HSE06 on r2SCAN geometries gives He interstitial at the Si-core 90° basal Shockley partial dislocation in SiC [P6_3mc] (4H polytype, Burgers vector 1/3⟨1-100⟩, line along ⟨11-20⟩, glide plane (0001), core structure: glide set, with the double-period reconstruction, one defect per 12.3 Å of line) (remark: not checked against measurements) a thermodynamically stable defect charge state at the core, midgap Fermi level of 0.00 e and a most stable charge state in the bulk with the Fermi level at mid-gap of 0.00 e.
HSE06 gives an O vacancy close to the o-Hf0.5Zr0.5O2(100)/a-Al2O3 heterointerface (4.6 Å into the orthorhombic Hf0.5Zr0.5O2 from interface 2, at a site bonded to 1 Hf + 2 Zr) (remark: one site in one model; shallow levels aren't counted) a thermodynamically stable charge state at EF = E_VBM of orthorhombic Hf0.5Zr0.5O2 of 2 e and a lowest-energy charge state with the Fermi level at the conduction-band minimum of orthorhombic Hf0.5Zr0.5O2 of -2 e.
TASK gives a Si vacancy near the interface of Al2O3 on Si(001) (3.0 Å into the Si from interface 2, the lower (001) face of Si against Al2O3, at a site bonded to 4 Si) (remark: one site in one model; shallow levels aren't counted; includes a wider rearrangement of the stack; a broken-symmetry spin state) an equilibrium trap charge state with EF at Ev of Si of 0.00 e and an equilibrium charge state at EF = EC in Si of -2 e.
r2SCAN+rVV10 gives the etch step *ReF4 + *F → ReF5(g) (the Re is an adatom, and takes F from the terrace) on Re(0001) with its terrace covered by 3.8 F per nm² (1.05 nm² cell) (remark: not checked against measurements; the open-shell product is less sure) an Ea,overall (largest rise from any state to a later one, incl. desorption) of 4.05 eV.
binary-encounter-Bethe (BEB) theory on G0W0 levels//ωB97X-D3(BJ) predicts that gaseous ZnMe(OSiMe3) (name: methyl(trimethylsiloxo)zinc) (remark: not checked against measurements) has a Maxwellian EII rate coefficient at kT_e = 2 eV of 4e-16 m³/s, a Maxwellian EII rate coefficient at kT_e = 3 eV of 3.6e-15 m³/s, a Maxwellian EII rate coefficient at kT_e = 5 eV of 2.5e-14 m³/s and a Maxwellian EII rate coefficient at kT_e = 10 eV of 1.4e-13 m³/s.
HISS predicts that C on O's site with added H near the interface of amorphous Al2O3 on amorphous InGaZn4O7 (0.3 Å into the amorphous Al2O3 from interface 1) (remark: one site in one model; a metastable level in HSE06; the same calculation in HSE06 missed its lab check) has a +2/+1 trap level above the valence band edge of amorphous InGaZn4O7 of 2.02 eV and a 0/-1 trap level above the valence band edge of amorphous InGaZn4O7 of 2.24 eV.
HSE06 predicts that a Be dopant on a La site in rhombohedral LaAlO3 [R-3c] (with the pure elements as reservoirs) (remark: a hybrid suits this metal reservoir poorly; not checked against measurements) has a defect formation energy with EF halfway between the VBM and CBM of 5.10 eV, an energetically most favorable charge state, Fermi level halfway between VBM and CBM of -1 e, an E_f(q = +1, EF = E_VBM) of 6.53 eV and an E_f(q = -1, EF = E_VBM) of 7.84 eV.
transition-state theory on RPBE with PBEsol's prefactor gives a single Ru adatom at a square-microfacet (A-type) step on the Pd(111) surface (remark: the same calculation in r2SCAN+rVV10 missed its lab check on barriers; the adatom is metastable, as it's lower once it enters or rearranges the surface; the slab's magnetism may be an artefact) a k_edge per path for hopping along the step foot (T = 25 °C) of 1100 s⁻¹, a k_edge per path for hopping along the step foot (T = 100 °C) of 93000 s⁻¹, a k_edge per path for hopping along the step foot (T = 250 °C) of 1.5e+07 s⁻¹ and a k_edge per path for hopping along the step foot (T = 400 °C) of 2.4e+08 s⁻¹.
r2SCAN gives Mg at the Σ11 (113)[1-10] symmetric tilt grain boundary in bcc Mo (substituting for Mo 2.3 Å from the boundary plane, one solute atom per 0.99 nm²) (remark: this method missed its lab check) a solute binding energy relative to a substitutional site in bulk Mo, negative if bound of -0.12 eV.
r2SCAN gives the P–vacancy complex in Ta [Im-3m] (P next to 14 Ta, including the vacancy's formation, P taken from PH3 with release of H2) (remark: not checked against measurements) a solution energy E_sol excluding zero-point energy of -0.57 eV and a zero-point-corrected energy of solution ΔE_sol of -0.79 eV.
HSE06 (partly with r2SCAN force constants) + T-matrix predicts that O on N's site in wurtzite InN [P63mc] (charge +1) (remark: not checked against measurements; the defect's scattering is probably a little low; a charged defect's resonance can depend on the cell's size) has a ν_res, lowest resonant scattering frequency of phonons, sharp or broad, from phase shifts of 5.7 THz.
RPBE//rev-vdW-DF2 gives H2 on H/Ir(211) at an H precoverage of 9.1 atoms/nm² (1.09 nm² cell) (remark: the same calculation in rev-vdW-DF2 missed its lab check on clean surfaces) an E_ads (negative if bound) of 0.03 eV.
LAK on r2SCAN geometries gives a Ga atom (bonded to 5 O; to 6 O without the defect; 3.87 Å from the defect) at an O vacancy with one H 2.7 Å away (charge -1; as H on metal; the missing O was bonded to 1 Ga and 2 Zn; the metals nearest to the vacant site are Ga at 1.4 Å, Zn at 1.8 Å, Ga at 2.9 Å, Zn at 3.4 Å and Ga at 3.7 Å) in low-density a-InGaZnO4 model with ρ = 5.53 g·cm⁻³ (remark: such values missed their lab check; a learned potential made the glass; metals trap two of the electrons, and in HSE06 such forms are almost never as stable as charge +1) a NQCC C_Q for Ga-71 of -27.9 MHz.
rev-vdW-DF2 gives the reaction Ru(C6H6)(chd)* → Ru(chd)* + C6H6* on Al-terminated RuAl(100) precovered with 4.3 C2H5 per nm² (1.61 nm² cell, chd: 1,3-cyclohexadiene) (remark: the barrier may be too high, as the path starts above the reactants' lowest state; the saddle has no imaginary mode on a rigid slab) a Ru-C bond length in the transition state (breaking bond) of 2.90 Å, a q_Bader(ads) at the TS of -1.27 e and a zero-point energy correction to the forward activation energy of -0.08 eV.
r2SCAN gives P21/c Hf0.5Zr0.5O2 with 3.12% of the cations replaced by Zn and 3.12% by W (stress-free, one quasi-random Hf15Zr15ZnWO64 cell) (remark: not checked against measurements) an energy difference from the polar Pca2_1 phase, E − E(Pca2_1) of -50.8 meV per formula unit.
HSE06+rVV10 on r2SCAN+rVV10 geometries predicts that one Ga atom on suspended single-layer 1T-PtSe2 with a closest-spaced pair of V_Se, one per face (where it lands, in a periodic sheet of 46 atoms) has a top filled electronic level, measured from the vacuum level on the side where the atom sits of -5.61 eV and a LUMO energy referenced to vacuum at the atom-bearing face of -4.92 eV.